Simulation summary

PBEsol run on tetragonal molybdenum disilicide [I4/mmm], randomly located silicon vacancy defects (V_Si), 3.2 defects per 100 lattice sites, i.e. 5% of the Si sublattice finished: density = 6.28 g/cm³, volume change from the perfect crystal with as many sites (uncertain by 0.5 points or more) = -0.7 %
RPBE ΔSCF on r²SCAN+rVV10 geometries run on bare Ru(0001), C atom (in CH3O2S; bonded to 3 H and S) of reacted MeSO3H (split into CH3O2S (on Ru) and OH (on Ru)), coverage 0.99 per nm² (remark: not checked against measurements; other products may be lower) finished: core-level C 1s binding-energy shift (relative to C bonded to 3 H and S in gaseous MeSO3H, after adding the adsorbate-free surface's work function) = -1.95 eV
ωB97M-V//ωB97X-D3(BJ) run on dissociative electron capture by gaseous BH2Br to give BHBr⁻ and atomic hydrogen (remark: not checked against measurements) finished: thermochemical threshold energy at 0 K = 3.53 eV
r²SCAN-D4//ωB97X-D3(BJ) run on the gas-phase dissociative electron attachment e⁻ + SbHF → SbF⁻ + H (remark: not checked against measurements) finished: thermochemical threshold energy at 0 K = 1.30 eV
HSE06 on r²SCAN geometries run on amorphous In-Ga mixed oxide with a molar In-to-Ga ratio of 1:5, Ga atom (bonded to 4 O; 3.94 Å from the defect) at an O vacancy (charge 0; the missing O was bonded to 1 In and 3 Ga; nearest metals Ga at 1.3 Å, In at 2.2 Å, Ga at 2.4 Å, Ga at 3.0 Å and In at 3.5 Å) (remark: such values missed their lab check; a learned potential made the glass) finished: quadrupole coupling C_Q of ⁷¹Ga = 24.1 MHz
r²SCAN-D4/SMD//B3LYP-D4 with 12 explicit outer waters run on the aqueous equilibrium [HfF(OH)(H2O)5]²⁺ ⇌ [HfF(OH)2(H2O)4]⁺ + H⁺ (remark: the same calculation in ωB97M-V/SMD missed its lab check; the method's mean absolute error on like measurements is 2.6 log units) finished: pKa at 25 °C = 2.1
PBEsol ΔSCF on r²SCAN+rVV10 geometries run on amorphous HfO2 with 6.7 OH per nm², In atom (bonded to 3 C, and to O of the surface) of intact adsorbed InMe3, coverage 0.84 per nm² (remark: not checked against measurements; one small patch, and a learned potential made the glass) finished: core-level In 3d5/2 binding-energy shift (relative to In bonded to 3 C in gaseous InMe3) = -2.56 eV
r²SCAN+rVV10 run on amorphous phase of SiO2, one Cl2 molecule, guest at the saddle point in one glass model's migration bottleneck, inside a ring with 7 Si and 7 O members, centred 2.2 Å from the nearest atom before gas insertion, tightest contact Cl to O 2.79 Å (remark: a learned potential made the glass) finished: Bader charge of the molecule = 0.00 e, bond length in the molecule = 1.970 Å, largest displacement of an atom of the glass = 0.72 Å, strain energy of the glass = 0.80 eV
r²SCAN+rVV10 run on clean (010)-oriented NiSi surface (Pnma convention, b shorter than a and c), Ga atom (in CH3Ga; bonded to C, and to 2 Ni and 2 Si of the surface) of reacted GaMe3 (split into CH3Ga (on Ni and Si) and 2 × CH3 (on Si)), surface coverage 0.89 nm⁻² (remark: the thin slab distorts; the surface is metastable, as it has a lower form; other products may be lower) finished: bond length Ga-C = 1.97 Å, shortest bond length Ga-Ni (to the surface) = 2.45 Å, longest bond length Ga-Ni (to the surface) = 2.71 Å, shortest bond length Ga-Si (to the surface) = 2.50 Å, longest bond length Ga-Si (to the surface) = 2.57 Å, height above the adsorbate-free surface's top heavy atom = 1.5 Å
harmonic transition-state theory on rev-vdW-DF2 run on reaction Ir(cyclo[CCH2CH2CHCHCH2CH2CH])(EtCp)* → Ir(EtCp)* + cyclo[CCH2CH2CHCHCH2CH2CH]* on Si-terminated IrSi(011) (axes b < a < c) (remark: this method missed its lab check on barriers; the path may rise further; the barrier may be far too high, as the path may not begin at the reactant's lowest pose; only an estimate, as no saddle converged) finished: log10 of the forward rate constant in s⁻¹ (200 °C) = -2.0, log10 of the forward rate constant in s⁻¹ (300 °C) = 1.0, log10 of the forward rate constant in s⁻¹ (400 °C) = 3.1, log10 of the backward rate constant in s⁻¹ (300 °C, per site at unit coverages) = -6.7
r²SCAN-D4//ωB97X-D3(BJ) run on dissociation of an isolated SnCl2Br molecule into SnCl2 and Br⁻ upon capture of a free electron (remark: not checked against measurements) finished: thermochemical threshold energy at 0 K = -1.78 eV
r²SCAN+rVV10//rev-vdW-DF2 run on elementary step ScCl* → Sc* + Cl* on the (111) surface of Al3Sc with mixed Al/Sc termination (remark: the same calculation in rev-vdW-DF2 missed its lab check; the saddle has no imaginary mode on a rigid slab) finished: activation barrier from the adsorbed reactant = 1.10 eV